First-principles data

formula  space group  system  method  remark  axial ⁶³Cu hyperfine coupling b (A∥ = a + 2b) [MHz]
monoclinic HfO$_{2}$  P2$_{1}$/c  copper–sulfur defect pair ($\mathrm{Cu_{i}}$–$\mathrm{S_{O}}$), charge +2, spin 1/2, on the O site with 3 Hf at a mean 2.08 Å, about C1 symmetry, nucleus: Cu with 3 O at 1.91 to 1.95 Å, 1 S at 2.25 Å and 2 Hf at 2.60 to 2.61 Å, part of the defect and with the most spin  r²SCAN on HSE06 geometries  transition-metal guests' couplings missed their lab check; the orbital term is left out, and may be large  -196
boron nitride  F4̄3m, #216  Cu-on-B substitution, charge -1, spin 1/2, about Cs symmetry, nucleus: Cu with 4 N at 1.81 to 1.82 Å, part of the defect and with the most spin  PBEsol on HSE06 geometries  transition-metal guests' couplings missed their lab check; the orbital term is left out, and may be large  -93.6